With LAK on r2SCAN geometries, we obtain for an In atom (bonded to 5 O; 3.73 Å from the defect) at an O vacancy holding two H (charge +2; as one H on metal and a hydroxyl; the missing O was bonded to 3 Ga; nearest metals Ga at 1.6 Å, Ga at 2.1 Å, Ga at 2.7 Å, Ga at 2.9 Å and In at 3.4 Å) in a-InGaZnO$_4$ cooled at a rate of 3 × 10¹² K/s (remark: such values missed their lab check, which had only other elements; a learned potential made the glass; includes a lasting rearrangement of the glass) a quadrupole coupling C_Q of ¹¹⁵In of -217 MHz.